Formula; Space group; System; Functional; Volume per atom [A^3/atom]
Hf4CoP; P4/mcc; -1.5% uniaxial strain along [001]; DFT (PBEsol); 17.2
ZrMo5; Cmmm; -; hybrid DFT (HSE06); 16.2
Ti4C3Pb; R-3m; -; PET-OMAD-S (machine-learned potential); 12.6
CuPbSiP3; Cm; -; DFT (r2SCAN); 20.8
K4Cu2AsSb; Amm2; -3% [100] uniaxial strain; hybrid DFT (HSE06); 30.5
B20 chromium monogermanide; -; external pressure of 6 GPa; DFT (PBEsol); 12.6
ScIr2Ga; Fm-3m; -; PET-MAD-S 1.6 (machine-learned potential); 15.1
AgAu4PdSn2; Pm; 56% unlike-species pairs, Pm ordering; DFT (PBEsol); 18.0
Ru2PtAl3; P4/mmm; external pressure of 20 GPa; SevenNet-l3i5 (machine-learned potential); 12.8
MnCu4In3; P3m1; -; DFT (PBEsol); 16.5
Mg2HfGeO6; R3; +3.6% [0001] uniaxial strain; DFT (r2SCAN); 10.7
Mg2CuInSe4; P1; P1 order with 50% unlike pairs; DFT (PBEsol); 25.1
C6H6Se4; P21; -; rVV10; 13.9
Sc2Ga4AlInO12; C2; +1% [100] uniaxial strain; DFT (r2SCAN); 11.5
Ca4ZnO5; I4; -; MACE-MPA-0 (machine-learned potential); 13.4
tetragonal CHN; I4mm; at 1.5 GPa; DFT-LDA; 9.6